{"compound": "monoclinic HfO₂", "space_group": "P2₁/c", "system": "defect pair of yttrium substituting for hafnium and the lithium interstitial (Y_Hf–Liᵢ), charge -1, spin 1/2, about C1 symmetry, nucleus: Li with 5 O at 1.84 to 2.12 Å and 2 Hf at 2.44 to 2.59 Å, part of the defect, 2.44 Å from the atom with the most spin", "method": "hybrid DFT (HSE06)", "remark": "this charge is never the stable one", "principal ⁷Li hyperfine value (smallest in size) [MHz]": -0.76, "principal ⁷Li hyperfine value (middle in size) [MHz]": -1.11, "principal ⁷Li hyperfine value (largest in size) [MHz]": 1.18}
{"compound": "wurtzite GaN", "system": "defect pair of lithium substituting for gallium and the lithium interstitial (Li_Ga–Liᵢ), charge +1, spin 1, about Cs symmetry, nucleus: Li with 3 N at 1.96 to 2.04 Å, 1 Li at 2.09 Å and 4 Ga at 2.43 to 2.63 Å, part of the defect, 1.96 Å from the atom with the most spin", "method": "hybrid DFT (HSE06)", "principal ⁷Li hyperfine value (smallest in size) [MHz]": 2.64, "principal ⁷Li hyperfine value (middle in size) [MHz]": 3.51, "principal ⁷Li hyperfine value (largest in size) [MHz]": 9.18}